DFT results

Q: What does r²SCAN on r²SCAN+rVV10 geometries give for an interstitial O at the 180° domain wall on (010) in polar orthorhombic (Pca21) Hf0.5Zr0.5O2 (X$_{2}$^- mode changes sign across the DW, polar layers unshifted (locally Pbca), [001] layered cation ordering, q = -2, site (0.5, 0, 1) in the nonpolar reference cell, 1 defect/53 Å² of DW) (remark: not checked against measurements; the defect partly reverses its neighbours; the defect changes its form as the wall passes; uncorrected for its images' field, which can attract the wall)?
A: The size of its energy difference between the two domains is 0.000 eV.

Q: What does r²SCAN+rVV10 give for Al in place of Hf at the 180° domain wall on (010) in polar orthorhombic (Pca21) Hf0.5Zr0.5O2 (with the tetragonal pattern kept and the polar layers in register, cations ordered in planes that alternate along c, at +1% biaxial strain across the polar axis, charge -1, defect at (0, 0, 0) of the non-polar parent's cell, one defect per 53 Å² of wall) (remark: not checked against measurements; uncorrected for its images' field, which can attract the wall)?
A: The size of its energy difference between the two domains is 0.000 eV.

Task: estimate the r²SCAN+rVV10 result for V_O at the 180° (010) DW in polar o-phase HfO$_{2}$ (Pca2_1) (tetragonal order retained and polar layers in registry across the DW, defect charge +1, site (0.25, 0.75, 0.25) of the nonpolar reference cell, O site coordination 3, 1 defect/53 Å² of DW) (remark: not checked against measurements; uncorrected for its images' field, which can attract the wall).
Answer: size of its energy difference between the two domains 0.006 eV

Q: What does r²SCAN on r²SCAN+rVV10 geometries give for Al in place of Hf at the 180° domain wall on (100) in polar orthorhombic (Pca21) HfO2 (with the tetragonal pattern reversed and the polar layers in register, charge -1, defect at (0, 0, 0) of the non-polar parent's cell, one defect per 51 Å² of wall) (remark: not checked against measurements; uncorrected for its images' field, which can attract the wall)?
A: The size of its energy difference between the two domains is 0.006 eV.

Task: estimate the PBEsol on r²SCAN+rVV10 geometries result for Y in place of Hf paired with a vacancy of O at the 180° domain wall on (010) in polar orthorhombic (Pca21) Hf0.5Zr0.5O2 (with the tetragonal pattern reversed and the polar layers in register, which is locally Pbca, cations ordered in planes that alternate along c, charge +1, defect at (0, 0, 0) and (-0.25, -0.25, 0.25) of the non-polar parent's cell, 3-fold O site, one defect per 53 Å² of wall) (remark: not checked against measurements; uncorrected for its images' field, which can attract the wall; the defect changes its form as the wall passes).
Answer: size of its energy difference between the two domains 0.000 eV

Q: What does r²SCAN+rVV10 give for Y in place of Hf at the 180° domain wall on (010) in polar orthorhombic (Pca21) HfO2 (with the tetragonal pattern kept and the polar layers in register, at -1% biaxial strain across the polar axis, charge -1, defect at (0, 0, 0) of the non-polar parent's cell, one defect per 53 Å² of wall) (remark: not checked against measurements; uncorrected for its images' field, which can attract the wall)?
A: The size of its energy difference between the two domains is 0.000 eV.

Q: What does HSE06 on r²SCAN+rVV10 geometries give for Si substituting for Hf at the 180° domain wall on (100) in ferroelectric orthorhombic (Pca2_1) Hf$_{0.5}$Zr$_{0.5}$O$_{2}$ (with the tetragonal pattern reversed and the polar layers in register, cations ordered in planes that alternate along c, charge 0, defect at (0, 0, 0) of the non-polar parent's cell, one defect per 51 Å² of wall) (remark: not checked against measurements; the defect partly reverses its neighbours)?
A: The size of its energy difference between the two domains is 0.016 eV.

Task: estimate the r²SCAN on r²SCAN+rVV10 geometries result for Y in place of Zr paired with a vacancy of O at the 180° domain wall on (010) in polar orthorhombic (Pca21) ZrO2 (with the tetragonal pattern kept and the polar layers in register, charge +1, defect at (0, 0, 0) and (-0.25, -0.25, 0.25) of the non-polar parent's cell, 3-fold O site, one defect per 54 Å² of wall) (remark: not checked against measurements; uncorrected for its images' field, which can attract the wall).
Answer: size of its energy difference between the two domains 0.042 eV

Task: estimate the r²SCAN+rVV10 result for La substituting for Hf at the 180° domain wall on (100) in ferroelectric orthorhombic (Pca2_1) HfO$_{2}$ (wall without tetragonal-mode reversal or polar-layer shift, one q = -1 defect per 51 Å² of wall, located at (0, 0, 0) in the non-polar parent cell) (remark: not checked against measurements; uncorrected for its images' field, which can attract the wall).
Answer: size of its energy difference between the two domains 0.008 eV

Task: estimate the r²SCAN+rVV10 result for a proton bound to O at the 180° domain wall on (100) in polar orthorhombic (Pca21) HfO2 (with the tetragonal pattern kept and the polar layers in register, charge +1, defect at (0.25, 0.75, 0.25) of the non-polar parent's cell, 3-fold O site, one defect per 51 Å² of wall) (remark: not checked against measurements; uncorrected for its images' field, which can attract the wall).
Answer: size of its energy difference between the two domains 0.005 eV